First-principles data

With hybrid DFT (HSE06), we obtain for Mg2SnGeO6 in R3 a theoretical band gap of 3.88 eV.
With SevenNet-l3i5 (machine-learned potential), we obtain for Ca₂In₂O₅ in Ima2 (remark: without LO-TO splitting) a highest zone-center phonon of 632 cm⁻¹.
Calculations on L12 Ni₃Ge (lattice fixed to that of Ni₃Si) with DFT (PBE) yield a lowest optical phonon at the zone centre (negative if imaginary) of 185.5 cm⁻¹.
Calculations on NiCu₂ in I4/mmm (ε_biax = -0.8% in the (001) plane) with PET-MAD-S 1.6 (machine-learned potential) yield an energy relative to the unstrained cell of 0.709 meV/atom and a mean in-plane stress, positive in tension of -1.361 GPa.
With DFT (r2SCAN), we obtain for CrMnTe2 in P-3m1 (remark: doubtful: it relaxed to a cell whose proportions differ from the given one's by over 8%) a density of states within about 0.2 eV of the Fermi level of 0.480 states/eV per atom, a mean Fermi velocity of 4.274 10⁵ m/s, a spin polarisation near the Fermi level of 60.32 %, a largest spin moment on one atom of 4.382 μB and an energy relative to the Pmma structure of 10.72 meV/atom.
In experiments on unstrained CdSe (α, P63mc), the band gap is 1.74 eV (298 K). With HSE06@PBE, we obtain for wurtzite CdSe in P63mc (-1% uniaxial strain along [0001]) a theoretical band gap of 1.33 eV.
As measured, SiO2 (amorphous) has an electron mass of 0.5 m_e (film, tunnelling effective mass, thermally grown thin oxide, Fowler-Nordheim tunnelling). With DFT (PBEsol), we obtain for SiO₂ in Fddd (under uniaxial strain of -0.5% in the [100] direction) an electron effective mass of 0.52 electron masses.
Calculations on Pb₃ZrTi₂O₉ in Cmmm (P = 4.5 GPa) with DFT (r2SCAN) yield a theoretical band gap of 2.44 eV.
With GFN1-xTB (tight binding), we obtain for W2MoS9 in Cmmm (at 0.5 GPa) a density of states within about 0.4 eV of the Fermi level of 0.507 states/eV per atom.
With DFT (PBE), we obtain for Ag₄In₂SnSb in Pmm2 (P = 1.5 GPa) a volume of 22.1 Å³ per atom.
With DFT (PBE), we obtain for Sn₂Si₅C₂Ge₅ in R3m a density of states within about 0.4 eV of the Fermi level of 0.119 states/eV per atom.
Calculations on Ba₃Ti₂O₇ in Fmm2 (ε_biax = +1% in the (001) plane) with DFT (PBEsol) yield a longest distance from Ti to its first shell of neighbours of 2.096 Å and a strain normal to the (001) plane of -0.440 %.